Compound  Space group  Theory  Result
orthorhombic Co2Sc3Ti  #63  r²SCAN  average Bader charge of Sc 1.22 e; average Bader charge of Ti 0.73 e; average Bader charge of Co -2.19 e
triclinic C4H16B5NO11  #1  r²SCAN+rVV10  average Bader charge of C 0.19 e; average Bader charge of H 0.32 e; average Bader charge of B 2.43 e; average Bader charge of O -1.53 e; average Bader charge of N -1.15 e
orthorhombic Ir5PtTi2  #55  r²SCAN  average Bader charge of Ti 1.65 e; average Bader charge of Ir -0.53 e; average Bader charge of Pt -0.65 e
Pt2Au  P-3m1  r²SCAN  average Bader charge of Pt -0.02 e; average Bader charge of Au 0.05 e
AgBiF5  C2/c  r²SCAN  average Bader charge of Ag 1.27 e; average Bader charge of Bi 2.31 e; average Bader charge of F -0.72 e
La4MnSn8  Pmm2  r²SCAN  average Bader charge of La 1.41 e; average Bader charge of Mn 0.19 e; average Bader charge of Sn -0.73 e
C12H8AgN3O3S  P-1  r²SCAN+rVV10  average Bader charge of Ag 0.66 e; average Bader charge of C 0.14 e; average Bader charge of O -0.58 e; average Bader charge of N -0.57 e; average Bader charge of H 0.09 e; average Bader charge of S 0.35 e
orthorhombic CuNaSe2  #58  r²SCAN  average Bader charge of Na 0.85 e; average Bader charge of Cu 0.50 e; average Bader charge of Se -0.68 e
tetragonal Ca2CuGe4Ru3  #115  r²SCAN  average Bader charge of Ca 1.43 e; average Bader charge of Ru -0.55 e; average Bader charge of Cu -0.08 e; average Bader charge of Ge -0.28 e
hexagonal AuIn3La3Pt2  #189  r²SCAN  average Bader charge of La 1.51 e; average Bader charge of Pt -1.64 e; average Bader charge of Au -1.30 e; average Bader charge of In 0.02 e
monoclinic AuLa5  #8  r²SCAN  average Bader charge of La 0.35 e; average Bader charge of Au -1.75 e
orthorhombic Cs2MnPo2  #72  r²SCAN+rVV10  average Bader charge of Cs 0.74 e; average Bader charge of Mn 0.81 e; average Bader charge of Po -1.15 e
orthorhombic CuPd5Y6  #65  r²SCAN  average Bader charge of Y 1.63 e; average Bader charge of Pd -1.70 e; average Bader charge of Cu -1.28 e
tetragonal AgAu4Ca3  #123  r²SCAN  average Bader charge of Ca 1.40 e; average Bader charge of Ag 0.01 e; average Bader charge of Au -1.05 e
tetragonal Ba2Pd5Sb  #107  r²SCAN  average Bader charge of Ba 1.31 e; average Bader charge of Pd -0.53 e; average Bader charge of Sb 0.06 e
monoclinic AlCsRb2S3  #12  r²SCAN+rVV10  average Bader charge of Cs 0.79 e; average Bader charge of Rb 0.80 e; average Bader charge of Al 2.33 e; average Bader charge of S -1.58 e